DFT results

In4P2AsSb (space group P3m1) | HISS | calculated min. direct gap 0.199 eV
IrSbP (space group P21/c) | HSE | calculated min. direct gap 1.464 eV | m$_h$* (harmonic average over directions) 0.335 m₀